Simulation summary

1. AlScC (Cmcm): r2SCAN meta-GGA K_0 120 GPa
2. chursinite (Hg3AsO4): r²SCAN+rVV10 K_0 43 GPa
3. Zr2CS MAX phase: r2SCAN meta-GGA K_0 172 GPa; vs lab value: bulk modulus = 186 GPa (MAX phase)
4. Cu3Au2O6 (C2): r2SCAN meta-GGA K_0 105 GPa